formula, space group, system, functional, remark, result
near-interface Si vacancy in Si3N4/Si(111), -, "1.7 Å into the Si from interface 1, at a site bonded to 4 Si", HISS, one site in one model; one charge is only metastable; the defect moves or rebonds away from this site; the same calculation in HSE06 missed its lab check, Fermi energy relative to the Si VBM at which charge states +2 and 0 are equally stable -0.14 eV; Fermi energy relative to the Si VBM at which charge states +1 and 0 are equally stable -0.51 eV; Fermi energy relative to the Si VBM at which charge states 0 and -1 are equally stable 2.69 eV; Fermi energy relative to the Si VBM at which charge states 0 and -2 are equally stable 2.10 eV
"amorphous mixed oxide of indium, gallium and zinc in the atomic proportions 2:3:1", -, "O atom (bonded to 1 In and 2 Ga; 3.34 Å from the defect) at an O vacancy (charge +2; the missing O was bonded to 2 Ga and 1 Zn; nearest metals Zn at 2.2 Å, In at 2.5 Å, Ga at 2.7 Å, Ga at 3.0 Å and Zn at 3.2 Å)", DFT (r2SCAN), "not checked against measurements; a learned potential made the glass; without the cell's charged background, about 0.2 eV higher per unit of positive charge; with the core hole its sign may differ", "ΔEB(O 1s, initial state) with respect to the pristine-film O average -0.08 eV; initial-state contribution to the O 1s binding energy shift, referenced to the same atom with no defect present 0.14 eV"
monoclinic HfO2, No. 14, "Sc–Si defect pair (Sc(Hf)–Si(Hf)), charge -1, atom: Sc with 7 O at 2.03 to 2.28 Å, part of the defect", r2SCAN ΔSCF, "such values missed their lab check, which had only other elements", "Sc 2p XPS chemical shift vs. Sc on the Hf site (q = -1) 0.28 eV; initial-state component of the Sc 2p XPS chemical shift, referenced to scandium substituting for hafnium in the -1 charge state 0.36 eV; final-state relaxation contribution to the Sc 2p BE shift (reference: Sc on the Hf sublattice at charge -1) -0.08 eV"
splitting of surface-bound SiH4 into surface-bound SiH3 and H on the Co/Si-terminated (100) face of CoSi already carrying 13.7 adsorbed silicon atoms per square nanometer, -, slab area 1.17 × 10⁻¹⁴ cm² per cell, rev-vdW-DF2, not checked against measurements, energy of reaction with all species adsorbed separately -1.00 eV
"amorphous mixed oxide of indium, gallium and zinc in the atomic proportions 1:4:1", -, "O atom (neighbours Ga at 1.93 Å (which has 4 O), Zn at 1.97 Å (4 O), In at 2.24 Å (5 O), In at 2.25 Å (4 O); 2.79 Å from the defect) at an O vacancy (charge 0; the missing O was bonded to 1 In and 2 Ga; nearest metals In at 1.1 Å, Ga at 1.5 Å, Ga at 3.2 Å, Ga at 3.3 Å and Ga at 3.4 Å), 1 eV smearing, energy calibration from the experimental ZnO peak position", r2SCAN with a full core hole, such values missed their lab check; a learned potential made the glass; includes a lasting rearrangement of the glass, "O K-edge absorption onset at a cross section of 0.25 Mb 531.88 eV; centroid energy of the O K-edge absorption spectrum between 528 and 548 eV 538.55 eV; O K-edge NEXAFS peak position (1st of 4) 533.1 eV; absorption peak position E_peak at the O K edge (peak 2 of 4) 534.6 eV; oxygen K-edge NEXAFS peak position (3rd peak out of 4) 538.1 eV; E_peak (O K-edge XAS, peak 4 of 4) 541.5 eV"
bare AlN(10-10), -, "O atom (in C12H10Co2O6; bonded to C; 2.8 Å above the adsorbate-free surface's top heavy atom) of reacted dicobalt hexacarbonyl tert-butylacetylene (rearranged), coverage 0.59 per nm²", PBEsol ΔSCF on r2SCAN+rVV10 geometries, "its lab check passed, but had no case like this; other products may be lower; less sure, as electrons probably drifted into a level that the hole pulls down", "EB(O 1s) (adsorbate-free surface E_vac = 0, calibrated to one experimental line) 538.21 eV"
monoclinic ZrO2, P21/c, "Ti on Zr's site next to a vacancy of O, charge +1, spin 1/2, on the O site with 3 Zr at a mean 2.09 Å, about C1 symmetry, nucleus: Zr with 7 O at 2.07 to 2.31 Å, 3.34 Å from the atom with the most spin", r2SCAN on HSE06 geometries, hardly checked against measurements for such a metal; the isotropic part lacks core polarization; in a test radical the isotropic part was over 25% off the all-electron value, ⁹¹Zr dipolar hyperfine term T (A∥ = a_iso + 2T) -0.41 MHz
gas-phase EtCp protonolysis (EtCp)Rh(CO)2 + CH3OH → Rh(CH3O)(CO)2 + EtCpH, -, EtCpH: 1-ethylcyclopentadiene, ωB97M-V//ωB97X-D3(BJ), this method missed its lab check on activation energies; the saddle lies below the separated products, "enthalpy of activation at 298 K (singlet pathway, from separated reactants) 102.2 kJ mol⁻¹"
Si2W, No. 139, "vanadium diffusing by the vacancy mechanism, occupying the W lattice site, associated with a missing W atom", PBEsol on r2SCAN geometries, not checked against measurements; may not be converged with the cell's size, binding energy of the solute–vacancy pair (positive values mean binding) -0.03 eV
a shorted capacitor of polar (Pca21) Hf0.5Zr0.5O2 (111) between Rh(111) electrodes, -, "6 cation planes thick, ordered alloy, fcc Rh strained to fit the film, abrupt single-domain model, polarization counted from cubic fluorite, with 1/2 O removed and 1/2 F added for each outermost cation at its top interface", TASK on r2SCAN+rVV10 geometries, "not checked against measurements; such voltages were far off in lab checks, mostly with the wrong sign", "V_built-in (top-electrode minus bottom-electrode electron barrier, zero electric displacement) -0.24 V"
ZnTe (F-43m) with As on 1.56% of the Te sites (2.8×10²⁰ cm⁻³), -, "periodic array of neutral dopants, at the undoped r2SCAN+rVV10 lattice, no spin-orbit coupling", TASK on r2SCAN geometries, not checked against measurements, "v_doped/v_undoped (band velocity at the Fermi surface, supercell folding corrected) 0.95; spectral weight of the unfolded band at the Fermi surface 91 %; As-derived fraction of the band at the Fermi level EF 4.0 %; projection of the pristine host band onto the atom the dopant replaces, at the Fermi surface 1.3 %"
AlN (P63mc) with Y on 2.78% of the Al sites (1.3×10²¹ cm⁻³), -, "periodic array of neutral dopants, at the undoped r2SCAN lattice, no spin-orbit coupling", LAK on r2SCAN geometries, not checked against measurements, computed average energy of the dopant-induced band in the gap above Ev 0.12 eV; computed lower edge of the in-gap impurity band relative to the VBM 0.02 eV; computed E_max(in-gap impurity band) − Ev 0.17 eV; proportion of in-gap impurity band states occupied by electrons 100 %; Y character of the in-gap impurity band 22 %; weight of the in-gap impurity band on the neighbors of Y 45 %
gaseous ScCl2(OSiMe3)⁻, -, "doublet, anion of: dichloro(trimethylsiloxo)scandium", ωB97X-D3(BJ), -, zero-point energy 3.185 eV
N2OSi2, No. 36, "substitutional Ni on the Si site (Ni(Si)), charge -2, spin 1, about C1 symmetry, nucleus: N with 2 Si at 1.64 to 1.65 Å and 1 Ni at 1.93 Å, 1.93 Å from the atom with the most spin", r2SCAN on HSE06 geometries, in a test radical the isotropic part was over 25% off the all-electron value, isotropic hyperfine parameter A_iso of ¹⁴N 3.36 MHz; nitrogen-14 anisotropic hyperfine parameter (A∥ − a)/2 1.44 MHz
GaN, -, "N-on-Ga antisite (N(Ga)), charge -2, spin 1, about C1 symmetry, nucleus: N with 1 N at 1.27 Å and 1 Ga at 1.91 Å, part of the defect and with the most spin", hybrid DFT (HSE06), the state is in doubt; the ground state is unsure, net p-electron spin within the atom's projector augmented-wave sphere 0.718 electrons
zinc-blende GaAs, F-43m, "interstitial C, charge +1, C2v symmetry, local vibrational mode: the highest of 2, mainly a stretch of Ga-C", DFT (r2SCAN), -, fraction of the mode's kinetic energy localized on the defect's C atom 0.90; mode KE fraction on one Ga (1.89 Å from defect C) 0.09; angle between ⟨100⟩ and the displacement of the defect C atom 3 deg
WC, P-6m2, "WC-type structure, in compression along [10-10], other stresses relaxed", DFT (r2SCAN), -, "bond distance r_W–C (bond stretched most by the load, compressive strain 10%) 2.202 Å; bond distance r_W–C (bond stretched most by the load, compressive strain 12%) 2.206 Å; bond distance r_W–C (bond stretched most by the load, compressive strain 14%) 2.213 Å"
HfZrO4, Pc, "Ag on Hf's site, polar orthorhombic phase, Hf and Zr in alternate (001) planes, charge -2, spin 1/2, about C1 symmetry, nucleus: O with 2 Zr at 2.12 to 2.19 Å, 1 Hf at 2.19 Å and 1 Ag at 2.21 Å, 2.21 Å from the atom with the most spin", hybrid DFT (HSE06), -, smallest-magnitude principal value of the ¹⁷O hyperfine tensor -28.9 MHz; intermediate-magnitude principal value of the ¹⁷O hyperfine tensor -29.0 MHz; largest-magnitude principal value of the ¹⁷O hyperfine tensor -74.0 MHz; core spin-polarisation contribution to A_iso(¹⁷O) 12.2 MHz
aqueous oxidation of the Si-Si bond of SiF3-SiH2CH3 (a cluster model of carbon-doped silicon) by peracetic acid, -, "explicit solvation by 3 extra waters, 1 molar etchant, oxidation in more than one elementary step", ωB97M-V/SMD//B3LYP-D4, this method missed its lab check, "effective activation Gibbs energy at 25 °C (maximum rise above the lowest preceding minimum, reactants included) 56.0 kJ mol⁻¹; log10 of the Eyring rate constant per bond (s⁻¹) at 25 °C and 1 M etchant 3.0; log_10 of the per-bond second-order Eyring rate constant (M⁻¹ s⁻¹) at 25 °C in the dilute limit 3.0"
cubic BN, -, "Mg–Si defect pair (Mg(B)–Si(B)), charge +1, spin 1/2, about Cs symmetry, nucleus: N with 4 B at 1.56 to 1.57 Å, 2.32 Å from the atom with the most spin", hybrid DFT (HSE06), -, net p-electron spin within the atom's projector augmented-wave sphere 0.059 electrons
"InGaZnO4 (amorphous, surface OH: 6.9 nm⁻²)", -, "band of the Ga-O stretch of OH bonded to Ga and W (mixed with the antisymmetric W-F stretch of F bonded to W; Ga-F stretch of F bonded to Ga and W; one mode per cell) at the reacting site before the step O-WF5* + H2O → O-WF4(OH)* + HF (earlier: WF6 binds at O-H and loses F as HF), computational cell 1.2 nm² in area", r2SCAN+rVV10, "such values missed their lab check in r2SCAN+rVV10; one small patch, and a learned potential made the glass", harmonic normal-mode frequency 589 cm^-1
polar orthorhombic (Pca21) Hf0.5Zr0.5O2 with Mg on 6.25% of the cation sites and Ta on 12.5% of the cation sites, -, "stress-free, one quasi-random Hf13Zr13Ta4Mg2O64 cell, lowest unconstrained path found for polarization reversal in 32 formula units", DFT-PBEsol, not checked against measurements, ΔEsw (switching barrier) 43.5 meV per formula unit
"RuCp2 adsorbed on fluorinated bixbyite Y2O3(111), with 9.3 F per nm²", -, "coverage 0.52 per nm², intact", r2SCAN+rVV10, one of several forms of this termination, net atoms-in-molecules (Bader) charge on the adsorbate 0.05 e; ΔE_vac on adsorption -0.37 eV
Si(110) with H termination away from the reaction site, -, "reaction I* + H* → HI(g) (recombinative desorption) at two top atoms that face each other across a trough (Ge-I and Ge-H), slab model with a 1.25 nm² lateral cell", r2SCAN+rVV10, not checked against measurements, reaction energy to the separated products 2.66 eV
unsupported 6-cation-layer (100) slab cleaved from ferroelectric o-HfO2 (Pca21), -, "polar axis c, 1×2 cell, bare, 2 Dy for Hf and 1 O vacancy per 51 Å² cell, dopants in the middle layers", r2SCAN on r2SCAN+rVV10 geometries, not checked against measurements; the doped film is only metastable; includes a rearrangement of a face, "energy of solution per Dy ion, bixbyite Dy2O3 taken up, monoclinic HfO2 given off 0.718 eV per Dy; magnitude of the change in the vacuum-level step ΔE_vac due to doping 0.42 eV"
CoSi2, No. 225, "bound H–vacancy pair, with the vacancy on the Co site,, nearest neighbors of H: 2 Si", DFT (r2SCAN), -, shortest hydrogen-silicon distance 1.70 Å; H offset from the closest perfect-lattice Co position (a vacancy) 0.91 Å
AlH(CH3)2* → Al(CH3)2* + H* on Al/Ni-terminated NiAl(110) with 2.4 acac per nm², -, "1.64 nm² cell, acac: acetylacetonate", harmonic transition-state theory on RPBE//rev-vdW-DF2, an adsorbed state may be short-lived, log₁₀ of the forward rate constant kf (s⁻¹) at 200 °C 13.0; log₁₀ of the forward rate constant kf (s⁻¹) at 300 °C 13.1; log₁₀ of the forward rate constant kf (s⁻¹) at 400 °C 13.1
near-interface Ga dangling bond with three N back-bonds at HfO2/GaN(0001), -, "0.7 Å into the GaN from interface 1, the Ga face, (0001), of GaN against HfO2, total charge 0, reaction: Ga-H + H′2 → Ga-H′ + HH′", DFT (r2SCAN), one path at one site in one model; not checked against measurements, relative energy of the initial configuration (zero: neutral passivated defect alone + gaseous H2) 0.48 eV; ΔETS relative to a lone neutral passivated DB and H2 gas 1.99 eV; final-state energy relative to the isolated neutral passivated site and gas-phase H2 0.48 eV
pristine cobalt (0001) substrate, -, "surface Co atom (bonded to 9 Co, and to Cl of the adsorbate; 0.1 Å above the adsorbate-free surface's top heavy atom; one of 6 alike) beside the adsorbed product of the step SiH2Cl* → SiH2* + Cl* (earlier: SiH2Cl2 dissociates at its bond to Cl), at a coverage of 1.19/nm²", PBEsol ΔSCF on r2SCAN+rVV10 geometries, "its lab check passed, but had no case like this; its calibration, in a metal, may not carry over; the product may have lower forms; about the mean of a spin-split line", Co 2p3/2 core-level binding energy relative to EF (calibrated against one experimental peak) 778.17 eV
three-step CpNi(allyl)/O2/CH3OH thermal ALD process for Ni on a Ni(111) surface, -, "doses: 10 Pa for 2 s then 100 Pa for 10 s then 100 Pa for 10 s, with 5 s purges", a mean-field microkinetic model on optB88-vdW//rev-vdW-DF2 (worse than guessing on published processes), "this model missed its lab check; the model has no sink for the precursor's carbon, so any that stays limits growth; saturation is unsure, as dense layers rebuild the surface; self-limited growth", net growth per cycle (GPC) of Ni at 300 °C 2.3 atoms/nm²; net growth per cycle (GPC) of Ni at 400 °C 2.0 atoms/nm²
"dissociation of adsorbed SiH2I2 into adsorbed SiHI2 and H on the Cl-covered, Si-terminated NiSi2(111) surface (8.7 Cl nm⁻²)", -, slab area 1.15 × 10⁻¹⁴ cm² per cell, rev-vdW-DF2, "this method missed its lab check on clean surfaces' barriers; the surface itself rearranges; an adsorbed state may be short-lived; the layer rearranges into a higher form than its reference, and a lower one may exist", reverse activation energy relative to the separately adsorbed products 1.08 eV
aqueous oxidation of the Si-As bond of SiF3-AsH2 (a cluster model of arsenic-doped silicon) by HO2⁻, -, "alternative path (not the lowest found) via multi-step oxidation, 3 extra explicit waters, 1 M etchant", r2SCAN-D4/SMD//B3LYP-D4, "this method missed its lab check; rough, as a constrained structure stands in for a saddle", "effective activation Gibbs energy at 25 °C (maximum rise above the lowest preceding minimum, reactants included) 45.3 kJ mol⁻¹"